Calculated properties

Compound, Space group, Theory, Result
Mg2Ag8Au, C2/m, DFT-r2SCAN, mean atomic volume 17 A^3/atom
VNiPt4, Cmmm, DFT-r2SCAN, TC 147 K; mean-field critical temperature 167 K; Weiss constant θ 167 K; width of the magnon spectrum 137 meV